| compound | symmetry | theory | remark | lattice thermal conductivity anisotropy ratio κ_max/κ_min at 300 K (BTE, r2SCAN) | lattice contribution to the thermal conductivity along the least conducting axis at 300 K, calculated by solving the BTE with the r²SCAN functional [W/(m K)] | r2SCAN direction-averaged lattice thermal conductivity κL at 300 K [W/(m K)] |
|---|---|---|---|---|---|---|
| Gd6WO12 | R-3 | Boltzmann equation in r2SCAN | without scattering by spins | 1.29 | 3.65 | 4 |